Compound; Symmetry; System; Method; Remark; Result
MnSnSe₄; C2/m; two-dimensional structure, 2 layers; LDA; -; cleavage energy 0.3 J/m2
Mg₂Pd₉Au; P4/mmm; -; MS0; -; density of states within about 0.4 eV of the Fermi level 0.837 states/eV per atom
Ba4SnP; P4/mmm; -; PBEsol; -; density of states within about 0.4 eV of the Fermi level 0.603 states/eV per atom
lithium aluminum selenide (LiAlSe₂); I4̄2d; -; PBEsol; -; volume 23 Å³/atom
Bi₅SbS₄Te₅; Cm; -; HISS+SOC; -; computed smallest direct gap 0.453 eV
MgLa₄Cu; P4/mmm; -; HSE06; doubtful: it includes the strain energy of another functional's geometry; formation energy -0.1 eV/atom
CaV₂O₅; Pmmn; manganese incorporated on the vanadium sublattice (Mn_V), 1 in 8; r2SCAN; -; "net spin moment of the cell 2 μB; largest spin moment on one atom 2.417 μB"
HfTi₂SiO₈; P2; selenium incorporated on the oxygen sublattice (Se_O) (next to 1 Si), 1 in 16; r2SCAN; -; "lattice constant a 4.951 Å; lattice constant b 5.712 Å; lattice constant c 4.806 Å; mean distance from the doped site to its nearest neighbour 2.391 Å; change in volume per atom 10.13 %"